DFT results

Task: estimate the r2SCAN result for ordered CsMgZn3As2.5P0.5 (space group Fmm2).
Answer: avg. distance from P to its 4 NNs 2.597 Å

Q: What does r2SCAN give for Ba2V2Ni2AsP3 (space group C2)?
A: The avg. distance from P to its 4 NNs is 2.312 Å and the avg. distance from As to its 4 NNs is 2.420 Å.